Calculated properties

W2Mo2S7Se [No. 6] by PBE0@PBE => calculated band gap 1.9 eV
W2Mo3(1 0 0) surface [No. 12], t_film = 12.8 Å by PBEsol => density of states within about 0.2 eV of the Fermi level 0.739 states/eV per atom
TaTiC2 [P4/mmm], (110) surface, 4.4 Å film by PBEsol => work function 3.7 eV
SnS2 [I-42d], neutral H interstitial, 30-atom cell, Sn-rich by PET-MAD-S 1.6 (machine-learned potential) (remark: doubtful: it relaxed to a cell whose proportions differ from the given one's by over 8%) => formation energy 0.1 eV
HgZnSeTe [R3m], Cu substituting for Hg, 1 in 7 by PBEsol (remark: doubtful) => net spin moment of the cell 0.203 μB, largest spin moment on one atom 0.047 μB
ZrCoH3(1 0 0) surface [No. 63], t_film = 5.3 Å by PBEsol => magnetic moment 0.1 μB/atom
B1 YN(1 1 0) surface, t_film = 6.9 Å by LDA => electron affinity 2.3 eV
MnFeNi(1 1 0) surface [No. 47], t_film = 8.0 Å by PBEsol (remark: doubtful) => mean distance to the nearest neighbour 2.370 Å, distance between the film's outermost nuclei 5.996 Å, shortest distance between two atoms 2.300 Å